Within RPBE//r²SCAN+rVV10, the etch step (*O)2GeF2 + HF(g) → (*O)GeF3 + *OH (HF breaking the Ge-O back bond; once the site has reacted with 1 HF; Ge in place of the reacting Si atom) on α-cristobalite SiO2(101) surface with 4.9 single silanols/nm² (1.63 nm² supercell) (remark: r2SCAN+rVV10 missed its lab check on barriers) is found to have an Ea (from the adsorbed state) of 1.00 eV, an energy of the transition state with respect to the infinitely separated reactants of 0.69 eV and a backward activation energy Ea,b of 0.60 eV.